DFT results

formula	symmetry	functional	450 nm reflectance [%]	550 nm reflectance [%]	633 nm reflectance [%]	650 nm reflectance [%]
monoclinic Ba-Pd-Ga compound Ba₂Pd₃Ga₂	C2/m	r2SCAN	44	45	49	50